band alignment (HSE06, as a correction to r²SCAN+rVV10) predicts that the (100) surface of CsGeBr3 [Cmc21] (remark: about 0.9 eV less on a face of like energy) has a lower of the electron and hole barriers from rutile TiO₂ at the HSE06 level of -3.34 eV and a HSE06 hole injection barrier from rutile TiO₂ of -3.34 eV.